Simulation summary

With RPBE on r2SCAN geometries, we obtain for vacancy-mediated migration of rhenium in divanadium nitride in P3̄1m (occupying the V lattice site, associated with a missing V atom) (remark: the same calculation in r2SCAN missed its lab check) an Ea for diffusion at constant cv of 2.87 eV.